Calculated properties

* clean (100)-oriented TiN surface, reaction Mo(cht)(CO)3 → MoC10H8O3* (in which its C bonds to the surface's N; Mo(cht)(CO)3 = tricarbonyl(cycloheptatriene)molybdenum), cell footprint 1.16 nm², gas pressure set to 10 Pa: transition-state theory on rev-vdW-DF2//r2SCAN+rVV10 (remark: this method missed its lab check on sticking probabilities; the adsorbed molecule has a nearly broken bond; the product can fall back, so it assumes a further step that takes 1 s; with estimated vibrations) log10(net TOF / s⁻¹) at 150 °C, without competing reactions -7.4, log10(net TOF / s⁻¹) at 250 °C, without competing reactions -5.9, log10(net TOF / s⁻¹) at 350 °C, without competing reactions -5.6, log10(net TOF / s⁻¹) at 450 °C, without competing reactions -6.8
* moly disilicide (No. 139), C11b phase, pure shear stress on the (013) plane in the [100] direction: DFT-r2SCAN bond distance r_Mo–Si (bond with the largest elongation, shear strain 17.5%) 2.900 Å, bond distance r_Mo–Si (bond with the largest elongation, shear strain 20%) 2.982 Å, bond distance r_Mo–Si (bond with the largest elongation, shear strain 21%) 3.019 Å, bond distance r_Mo–Si (bond with the largest elongation, shear strain 21.9%) 3.054 Å, bond distance r_Mo–Si (bond with the largest elongation, shear strain 22.8%) 3.102 Å, bond distance r_Mo–Si (bond with the largest elongation, shear strain 24.5%) 3.231 Å
* amorphous phase of InGaZnO4 (270 K/ps quench), O atom (bonded to 2 Ga at 1.82 to 1.85 Å), defect-free quenched configuration #6: HSE06 on r2SCAN geometries (remark: such values missed their lab check; a learned potential made the glass; the sign means little, as η is near 1) ¹⁷O quadrupole coupling C_Q (eQV_zz/h) 4.83 MHz
* ruthenium metal (No. 194), H adatom on the (0001) surface, type-B close-packed step (triangular microfacet) of the unreconstructed (01-19) vicinal face, alternating A and B steps at a mean spacing of 10.5 Å, H coverage of one per 8.1 Å of step: DFT-PBEsol (remark: not checked against measurements; the binding is too near zero to tell its sign) step binding energy (most stable step site vs. most stable terrace site, positive if the step is favored) 0.03 eV, change in step energy per unit length on moving H from the terrace to the step -4 meV/Å, base-10 logarithm of the occupation of the most favourable step site relative to the most favourable terrace site (dilute Boltzmann approximation, 25 °C) 0.6, base-10 logarithm of the occupation of the most favourable step site relative to the most favourable terrace site (dilute Boltzmann approximation, 200 °C) 0.3, base-10 logarithm of the occupation of the most favourable step site relative to the most favourable terrace site (dilute Boltzmann approximation, 400 °C) 0.2
* H-atom loss on electron ionization of gaseous GeH2(CF3) (products: GeH(CF3)⁺ + H + 2 e⁻): r2SCAN-D4//ωB97X-D3(BJ) (remark: not checked against measurements) 0 K thermochemical threshold energy 11.72 eV
* gas-phase reaction Al(N(CH3)2)Br2 → Al(N(CH3)2)Br + Br: ωB97M(2)//PBE0-D3(BJ) (remark: not checked against measurements) heat of reaction, ΔH, at 298 K 424.5 kJ mol⁻¹
* diamond (carbon), diffusion of carbon-site silicon via carbon vacancies, path: the lowest for long-range travel, charge -2: DFT-PBEsol (remark: the same calculation in r2SCAN missed its lab check) migration volume ΔV_m = ∂E_m/∂P 3.2 Å3, strain derivative of the migration barrier for biaxial strain in the (001) plane (tensile positive), minimum over orientations -288 meV/%, dE_m/dε for in-plane biaxial strain, (001) plane (ε > 0 in tension, max. over orientations) -5 meV/%, lowest (signed) strain coefficient of the migration energy among orientations, under uniaxial tension along [110] -288 meV/%, (∂E_m/∂ε)_max over orientations, uniaxial stress along [110], tension positive 282 meV/%
* gas-phase reaction HfCp(NMe2)3 → HfCp(NMe2)2 + NMe2: CCSD(T)//PBE0-D3(BJ) (remark: not checked against measurements) BDE at 298 K 381.8 kJ mol⁻¹